First-principles data

amorphous HfO2 and amorphous SiO2 between TiN(001) electrodes with 1.7 more O per nm², Si atom (bonded to 3 O at 1.61 to 1.66 Å and 1 Si at 2.41 Å; 1.4 Å from the defect's centre; 5.3 Å into the amorphous SiO2 from the electrode's outer plane) at an O vacancy (4.1 Å into the amorphous SiO2 from the electrode's outer plane) in a stack / r2SCAN (remark: one small model of the interface; the stack has a lower, rebuilt form) / ground-state QTAIM charge of Si: 2.47 e / increase in electron population on the core-hole atom from states within about 1 eV of the Fermi energy: 0.16
H–Si(100)(2×1) with one Si–H bond per dimer atom, surface Si atom (bonded to H and 3 Si, and to Co of the adsorbate; 0.1 Å below the adsorbate-free surface's top heavy atom) beside the adsorbed product of the step Si-H* + CoCp(CO)2 → Si-Co(CO)2* + CpH, coverage 0.85 × 10¹⁴ cm⁻² / r2SCAN on r2SCAN+rVV10 geometries (remark: the product may have lower forms) / ground-state QTAIM charge of Si: 0.48 e / atoms-in-molecules (AIM) charge on Si with the core vacancy present and its charge counted: -0.89 e
GaN(0001), with OH on three in four of the top Ga atoms and H2O on the rest, Si atom (in C5H16NSi, which has no bond to the surface; bonded to 3 C and N) of reacted SiMe3(NMe2) (turned into C5H16NSi (with H from the slab, with no bond to the surface)), coverage 0.95 per nm² / r2SCAN on r2SCAN+rVV10 geometries (remark: the slab has an unscreened polarization field; the surface is metastable, as it has a lower form; other products may be lower) / ground-state QTAIM charge of Si: 2.84 e / atoms-in-molecules (AIM) charge on Si with the core vacancy present and its charge counted: 1.98 e / extra electrons in the adsorbate's Bader volumes with the core hole relative to the ground state (overestimate of charge transfer): 0.08
chlorine-passivated Si0.5Ge0.5(100)-2×1 surface (one Cl on each dimer atom), surface Si atom (bonded to 2 Si and Ge, and to O of the adsorbate; 3.4 Å below the adsorbate-free surface's top heavy atom) beside adsorbed atomic O, coverage 0.82 × 10¹⁴ cm⁻² / r2SCAN on r2SCAN+rVV10 geometries (remark: one random arrangement of the alloy; a bond of the surface opens) / ground-state QTAIM charge of Si: 1.01 e / atoms-in-molecules (AIM) charge on Si with the core vacancy present and its charge counted: -0.05 e